* Sr8Zr3TiGe4O24 [Pm-3m]: PBE0 theoretical band gap 5.62 eV
* tetragonal ordered CuGa₀.₅Al₀.₅Se₂ [I4̄2m]: r2SCAN volume 21.7 Å3/atom
* monoclinic Si₇P₈ [C2/m]: HSE06 theoretical smallest valence-to-conduction band separation at the same k-point 0.93 eV, density 2.05 g/cm³, E_hull (compound itself excluded from the hull) 38 meV atom⁻¹
* rutile-type ZrO2 [P42/mnm], (110) surface: r2SCAN surface energy per unit area 1.12 J/m² [measured: ZrO2 (monoclinic, P21/c): mean surface energy = 1.9 J/m² (surface enthalpy, derived from calorimetric data)]
* hexagonal Hf₂CPo [P6₃/mmc]: PBEsol magnetic moment 0.00 μ_B/atom
* Cd3Te2S [Cmc21]: HSE06 theoretical band gap 1.70 eV
* tetragonal CdIn₂GeN₄ [I4̄]: DD-r2SCANH with spin-orbit coupling DD-r2SCANH minimum direct gap minus fundamental gap 0.00 eV
* V5S8 [C2/m]: r2SCAN G 37 GPa, Young's modulus of elasticity 90 GPa
* rhombohedral Sr₂BeAl [R3m]: r2SCAN+rVV10 (remark: the magnetic order is undecided) magnetic moment 0.15 μ_B/atom
* K4ZrTe4 [P21/c]: r2SCAN volume 44.1 Å3/atom
* CaTaSbO6 [P312]: HSE06 volume 13.5 Å3/atom
* TlScZr3Ti4O16 [P1]: r2SCANh optical permittivity ε_opt 3.51, frequency of the lowest-lying optic mode at the zone centre 24 cm⁻¹, maximum zone-center phonon frequency with LO-TO splitting 865 cm⁻¹
* tetragonal BaCu₂O₄ [P4/mnc]: HSE06 magnetic moment 0.00 μ_B/atom
* ZnIn2SnP4 [I-42m], temperature: 300: Boltzmann equation in r2SCAN+rVV10 direction-averaged lattice thermal conductivity κL at 300 K from dispersion-corrected r2SCAN 39.5 W/mK, lattice contribution to the thermal conductivity along the least conducting axis at 300 K, calculated by solving the BTE with the r²SCAN functional 39.36 W/mK, ratio of largest to smallest principal lattice thermal conductivity at 300 K from the phonon Boltzmann equation at the r²SCAN level 1.01, average phonon linewidth-to-frequency ratio at 300 K from the Boltzmann transport equation with r2SCAN 0.33 %, off-diagonal share of the lattice thermal conductivity at 300 K from r2SCAN Boltzmann transport 0.18 %
* InAl3P4 [I-42m]: HSE06 magnetic moment 0.00 μ_B/atom
* monoclinic BiSbSe₃S [Cm], temperature: 300: r2SCAN+rVV10 r2SCAN-BTE phonon thermal conductivity at 300 K, maximised over all directions 2.31 W/mK, directionally averaged lattice thermal conductivity κl at 300 K for a monoisotopic composition (Peierls–Boltzmann equation, r2SCAN) 1.17 W/mK, Γ_4ph/Γ_total of heat-carrying phonons at 300 K (r2SCAN, BTE) 12.5 %, phonon mean-free-path at a normalised accumulated thermal conductivity of 0.5 at 300 K (Peierls–Boltzmann equation, r²SCAN) 12.4 nm, lattice contribution to the thermal conductivity along a at 300 K (Boltzmann transport, r2SCAN functional) 0.85 W/mK, κ_lat,b (300 K, BTE, r2SCAN) 2.31 W/mK
* rhombohedral MgNiO₂ [R3̄m], temperature: 300, mass of: Mg, mass: 58.7: Boltzmann equation in r2SCAN+U, with Mg's mass set to 58.7 (remark: without scattering by spins) lattice thermal conductivity along the b axis at 300 K (BTE, r2SCAN+U) with the atomic mass of one element modified 25.20 W/mK, c-axis lattice thermal conductivity at 300 K from the Boltzmann transport equation in r2SCAN+U with the atomic mass of one element modified 26.22 W/mK
* monoclinic NaBi₃S₅ [C2/m]: r2SCAN+rVV10 theoretical smallest valence-to-conduction band separation at the same k-point 1.11 eV
* rhombohedral SrAl₂O(BO₃)₂ [R32]: PBE0 optical permittivity ε_opt 2.31, frequency of the lowest-lying optic mode at the zone centre 44 cm⁻¹, maximum zone-center phonon frequency with LO-TO splitting 1426 cm⁻¹
* rhombohedral LiBeSb [R3m]: HSE06 theoretical band gap 1.50 eV
* orthorhombic Ca₄Bi₆O₁₃ [Amm2]: r2SCAN density 7.18 g/cm³, E_hull (compound itself excluded from the hull) 4 meV atom⁻¹, E_coh 4.55 eV/atom
* hexagonal ordered Hf₂Te₀.₅S₀.₅ [P6₃/mmc]: anisotropic Eliashberg theory in r2SCAN Tc (anisotropic Eliashberg, r2SCAN) 0.0 K
* monoclinic Zr₃TaO₃NS₄ [P2₁]: r2SCAN (remark: without LO-TO splitting) highest optical phonon frequency at Γ 764 cm⁻¹
* tetragonal Li₂AuAlSb₂ [I4̄2d]: HSE06 theoretical band gap 1.00 eV
* Mg4Se3S [P63/mmc]: r2SCAN+rVV10 compression modulus 57 GPa
* orthorhombic KGeSb [Pnma]: r2SCAN+rVV10 volume 35.1 Å3/atom
* rhombohedral Ti₂Nb₂C₃N [R3̄m]: r2SCAN compression modulus 293 GPa
* hexagonal W₂OsN [P6̄m2]: r2SCAN, with independent particles Im(ñ) of the film at 365 nm 2.85, n (film, λ = 365 nm) 4.53
* BeHgSi2As4 [I-4]: HSEsol magnetic moment 0.00 μ_B/atom
* rhombohedral Al₇Si₂P₇(213̄1) slab [R3m]: r2SCAN (remark: may be polar) surface energy per unit area 1.22 J/m²
* V2AlC MAX phase [P63/mmc]: r2SCAN magnetic moment 0.00 μ_B/atom
* hexagonal Mg₂HfB₆ [P6/mmm]: r2SCAN density 5.55 g/cm³, E_hull (compound itself excluded from the hull) 10 meV atom⁻¹, E_coh 5.69 eV/atom, DOS at EF 0.15 per eV per atom